Calculated properties

Within r²SCAN, from the Fermi surface, PaRhGe in Pnma is found to have a ⟨ħω_p⟩ of 0.67 eV.
HoCo₂B₂ in I4/mmm was studied in r²SCAN, from the Fermi surface, where its ⟨ħω_p⟩ equals 4.48 eV.
Within r²SCAN, from the Fermi surface, Nb₂O₃F₃ in C2/c is found to have a ⟨ħω_p⟩ of 2.93 eV.
Within r²SCAN, from the Fermi surface, Na6NiSi2 in P-3m1 is found to have a ⟨ħω_p⟩ of 4.32 eV.
Hf₅Al₆C₉ in R-3m was studied in r²SCAN, from the Fermi surface, where its ⟨ħω_p⟩ equals 3.79 eV.
Within r²SCAN, from the Fermi surface, Hf5CN4 in I4/m is found to have a ⟨ħω_p⟩ of 7.41 eV.
Within r²SCAN, from the Fermi surface, SrNiH₃ in Pm-3m is found to have a ⟨ħω_p⟩ of 4.92 eV.
Rb₃Bi₄O₁₂ in Im-3m was studied in r²SCAN, from the Fermi surface, where its ⟨ħω_p⟩ equals 2.36 eV.